one-shot HSE06 on r²SCAN+rVV10 orbitals and geometries predicts that a free-standing (100) slab of polar orthorhombic (Pca21) HfO2 with 6 cation layers (polar c direction, nothing adsorbed, each 51 Å² 1×2 cell with 1 O vacancy and 2 Sm in place of Hf, Sm in the top cation plane) (remark: not checked against measurements; the doped film is only metastable) has a Sm substitution energy, bixbyite-structure Sm2O3 consumed and monoclinic HfO2 produced of 0.016 eV per Sm.
r²SCAN on HSE06 geometries predicts that the La–W complex (La_Zr–W_Hf) in HZO (HfZrO4) [No. 7] (polar orthorhombic phase, Hf and Zr in alternate (001) planes, charge 0, spin 1/2, about C1 symmetry, nucleus: Hf with 7 O at 2.04 to 2.25 Å, 3.84 Å from the atom with the most spin) (remark: hardly checked against measurements for such a metal; the isotropic part lacks core polarization) has an isotropic component of the ¹⁷⁷Hf hyperfine tensor of 4.31 MHz and a ¹⁷⁷Hf anisotropic hyperfine parameter b (A∥ = a + 2b) of 0.45 MHz.